CH₃CH₂CH₃ on Si-terminated tetragonal WSi₂(112) by detailed balance with unit sticking on r2SCAN+rVV10//rev-vdW-DF2 (remark: the same calculation in rev-vdW-DF2 missed its lab check on binding energies) → log₁₀ of the desorption rate coefficient in s⁻¹ at 200 °C 12.0, log₁₀ of the desorption rate coefficient in s⁻¹ at 300 °C 12.4, log₁₀ of the desorption rate coefficient in s⁻¹ at 400 °C 12.6
In-Ga-Zn oxide (amorphous, 1:1:2 metal atomic ratio), O atom (bonded to 2 In, 1 Ga and 1 Zn; 3.36 Å from the defect) at interstitial H (charge +1; as a hydroxyl; nearest metals Zn at 2.5 Å, Zn at 2.6 Å, In at 2.8 Å, Zn at 2.8 Å and Zn at 2.9 Å) by r2SCAN (remark: not checked against measurements; a learned potential made the glass; without the cell's charged background, about 0.2 eV higher per unit of positive charge; with the core hole its sign may differ) → initial-state O 1s core-level binding energy shift relative to the O average in the defect-free film 0.03 eV, initial-state O 1s core-level binding energy shift relative to the same atom in the defect-free structure 0.18 eV
O dangling bond (backed by one Si) near the interface of amorphous SiO₂ on monolayer MoS₂, 0.5 Å deep in a-SiO₂, measured from interface 1 by HSE06+D3(BJ) (remark: one site in one model; includes a wider rearrangement of the stack; not converged with the cell's size; this method missed its lab check) → thermodynamic charge transition level ε(+1/-1) relative to the valence band maximum of monolayer MoS₂ 1.02 eV, transition level below conduction band of monolayer MoS2 (+1/-1) 1.10 eV, Fermi level above the amorphous SiO₂ VBM at which charge states +1 and -1 have equal formation energy 3.72 eV, trap depth below the conduction band of amorphous SiO₂, +1/-1 transition 3.75 eV
perovskite SrTiO₃:Nb,N (1 Nb_Ti + 1 N_O per 4 f.u.), most stable configuration found, fully relaxed, P4 symmetry, pseudocubic a ≤ b ≤ c by PBEsol on r2SCAN+rVV10 geometries (remark: not checked against measurements) → avg. Nb Born effective charge (BEC, aa component) 7.24 e, bb component of the Born effective charge tensor averaged over Nb sites 7.24 e, avg. Nb Born effective charge (BEC, cc component) 7.20 e, avg. O Born effective charge (BEC, aa component) -3.31 e, bb component of the Born effective charge tensor averaged over O sites -3.31 e, avg. O Born effective charge (BEC, cc component) -2.80 e